First-principles data

| compound | system | method | remark | result |
|---|---|---|---|---|
| the reaction AlI3* → AlI2* + I* on Al-terminated Al3Ti(110) precovered with 15.0 F per nm² | 1.4 nm² cell | harmonic transition-state theory on rev-vdW-DF2 | this method missed its lab check on clean surfaces' barriers; the surface itself rearranges; it may split as it lands; the layer has a lower arrangement that the search missed; the layer rearranges into a higher form than its reference, and a lower one may exist; may include a further rebuilding of the surface; only an estimate, as no saddle converged; may be too fast, as any rise to the separated fragments isn't counted | log10 kf(200 °C) in s⁻¹ -1.5; log10 kf(300 °C) in s⁻¹ 0.9; log10 kf(400 °C) in s⁻¹ 2.6 |
| the reaction CH3N(CH2)CH2CH2N(CH3)CH3* → CH3N(CH3)CH2CH2NCH3* + CH2* on Al-terminated NiAl(100) | - | harmonic transition-state theory on RPBE//rev-vdW-DF2 | the program warned about an electronic state | log10 kf(200 °C) in s⁻¹ 4.7; log10 kf(300 °C) in s⁻¹ 6.4; log10 kf(400 °C) in s⁻¹ 7.5; log10(k_rev/s⁻¹) at 300 °C, per site at unit coverages -5.0 |
| the reaction Co(tmeda)Cl2* → Co(CH3N(CH2)CH2CH2N(CH3)CH3)Cl2* + H* on Co/Si-terminated CoSi(100) precovered with 2.6 N(CH3)2 per nm² | 1.56 nm² cell, tmeda: tetramethylethylenediamine | harmonic transition-state theory on r2SCAN+rVV10//rev-vdW-DF2 | the same calculation in rev-vdW-DF2 missed its lab check on clean surfaces' barriers; the energy of spin polarization is rev-vdW-DF2's; an adsorbed state may be short-lived; the barrier may be far too high, as the path may not begin at the reactant's lowest pose; the slab's lower magnetic state isn't used; may be too fast, as any rise to the separated fragments isn't counted | log10 kf(200 °C) in s⁻¹ -1.1; log10 kf(300 °C) in s⁻¹ 1.4; log10 kf(400 °C) in s⁻¹ 3.2 |
| reaction Rh(C2H4)2(Cp)* + O* → Rh(cyclo[CCHCHCHCH])(C2H4)2* + OH* on Rh(100) | - | harmonic transition-state theory on rev-vdW-DF2 | this method missed its lab check on barriers; an adsorbate's ring lies on the surface, and has nearly left its metal | log10 of the forward rate constant in site⁻¹ s⁻¹ at 200 °C and unit coverages 2.0; log10 of the forward rate constant in site⁻¹ s⁻¹ at 300 °C and unit coverages 3.8; log10 of the forward rate constant in site⁻¹ s⁻¹ at 400 °C and unit coverages 5.0; log10(k_rev/s⁻¹) at 300 °C, per site at unit coverages -1.6 |
| adsorbed CH2CH → adsorbed C2H2 + adsorbed H on η2-CuAl(001) with Al/Cu termination, lattice axes labelled so that b < c < a | - | harmonic transition-state theory on optB88-vdW//rev-vdW-DF2 | the same calculation in rev-vdW-DF2 missed its lab check on barriers | log10 kf(200 °C) in s⁻¹ 4.1; log10 kf(300 °C) in s⁻¹ 5.8; log10 kf(400 °C) in s⁻¹ 7.0; log10(k_rev/s⁻¹) at 300 °C, per site at unit coverages 5.7 |
| the reaction CH3CH2I* → CH2CH2I* + H* on Mo(110) precovered with 2.9 (CH3)3CN per nm² | 1.75 nm² cell | harmonic transition-state theory on RPBE//rev-vdW-DF2 | the barrier may be too high, as the path starts above the reactants' lowest state; the path may rise further; only an estimate, as no saddle converged; further bonds break past the saddle; the reactant is unbound in this method, so this means little | log10 kf(200 °C) in s⁻¹ -0.8; log10 kf(300 °C) in s⁻¹ 1.4; log10 kf(400 °C) in s⁻¹ 3.0 |
| reaction Ru(CH3C(CH2)CC(CH2)CH3)(dmpd)* → Ru(dmpd)* + CH3C(CH2)CC(CH2)CH3* on Ru(10-11) | dmpd: 2,4-dimethylpentadienyl | harmonic transition-state theory on r2SCAN+rVV10//rev-vdW-DF2 | the same calculation in rev-vdW-DF2 missed its lab check on barriers; close to its periodic image, so may depend on the cell's size | log10 kf(200 °C) in s⁻¹ 7.3; log10 kf(300 °C) in s⁻¹ 8.4; log10 kf(400 °C) in s⁻¹ 9.2 |
| reaction Ir(acac)* + O* → Ir* + CH3C(O)2CHC(CH3)O* on Ir(100) | acac: acetylacetonate | harmonic transition-state theory on RPBE//rev-vdW-DF2 | - | log10 of the forward rate constant in site⁻¹ s⁻¹ at 200 °C and unit coverages -4.1; log10 of the forward rate constant in site⁻¹ s⁻¹ at 300 °C and unit coverages -1.0; log10 of the forward rate constant in site⁻¹ s⁻¹ at 400 °C and unit coverages 1.1; log10(k_rev/s⁻¹) at 300 °C, per site at unit coverages 5.0 |
| bimolecular surface step from Al(CH3CH(CH2)CH3)3* + NiCl2* to Al(CH3CH(CH2)CH3)3Cl* + NiCl* on Ni2Al3(10-11) terminated by Al atoms | - | harmonic transition-state theory on r2SCAN+rVV10//rev-vdW-DF2 | the same calculation in rev-vdW-DF2 missed its lab check on barriers; the barrier may be far too high, as the path may not begin at the reactant's lowest pose; only an estimate, as no saddle converged | log10 of the forward rate constant in site⁻¹ s⁻¹ at 200 °C and unit coverages 5.3; log10 of the forward rate constant in site⁻¹ s⁻¹ at 300 °C and unit coverages 6.5; log10 of the forward rate constant in site⁻¹ s⁻¹ at 400 °C and unit coverages 7.4; log10(k_rev/s⁻¹) at 300 °C, per site at unit coverages 7.4 |
| surface reaction NH(ads) → H(ads) + N(ads) on Pt(111) | - | harmonic transition-state theory on optB88-vdW//rev-vdW-DF2 | the same calculation in rev-vdW-DF2 missed its lab check on barriers | log10 kf(200 °C) in s⁻¹ 0.5; log10 kf(300 °C) in s⁻¹ 2.8; log10 kf(400 °C) in s⁻¹ 4.4; log10(k_rev/s⁻¹) at 300 °C, per site at unit coverages 4.8 |
| Al–Br bond cleavage in surface-bound Al(CH3CH(CH2)CH3)3Br, giving adsorbed Al(CH3CH(CH2)CH3)3 and adsorbed Br, on Al-terminated D023 ZrAl3(110) | - | harmonic transition-state theory on optB88-vdW//rev-vdW-DF2 | the same calculation in rev-vdW-DF2 missed its lab check on barriers; no saddle was found on the path; a reactant or product has no intact minimum | log10 kf(200 °C) in s⁻¹ 12.0; log10 kf(300 °C) in s⁻¹ 12.5; log10 kf(400 °C) in s⁻¹ 12.8 |
| the reaction Si3H8* → SiH3SiHSiH3* + H* on Si-terminated NbSi2(10-12) precovered with 7.8 CH3O per nm² | 1.53 nm² cell | harmonic transition-state theory on RPBE//rev-vdW-DF2 | the surface itself rearranges; an adsorbed state may be short-lived; it may split as it lands; the barrier may be too low, as DFT didn't follow the whole path; the reactant is unbound in this method, so this means little | log10 kf(200 °C) in s⁻¹ -14.4; log10 kf(300 °C) in s⁻¹ -9.8; log10 kf(400 °C) in s⁻¹ -6.6 |